Calculated properties

1. CuNiSbS₄ [#74]: DFT (r2SCAN) modulus of the Ni atomic spin moment with SO coupling 1.35 μ_B
2. FeWO4 [Pbcn]: r²SCAN+U modulus of the Fe atomic spin moment with SO coupling 3.46 μ_B
3. Tl₂Ag₂US₄ [#12]: DFT (r2SCAN) modulus of the U atomic spin moment with SO coupling 1.83 μ_B, net μ_spin (SOC) 1.91 μB per formula unit
4. MnAl2I2Cl6 [C2/m]: r²SCAN+U+rVV10 modulus of the Mn atomic spin moment with SO coupling 4.49 μ_B